First-principles data

At the DFT (r2SCAN) level, Fe2 Mg1 Se4 in P-1 shows a net magnetic moment μ of 0.00 μB/atom.
At the r2SCAN+rVV10 level, KSnTe2 in I4/mcm shows an incompressibility of 22 GPa.
According to r2SCAN+U, Hf1 O9 V3 in P2_1/c has a net magnetic moment μ of 0.00 μB/atom.
At the HSE06+D3 level, Bi2 Sn1 Te4 in R-3m shows a net magnetic moment μ of 0.00 μB/atom.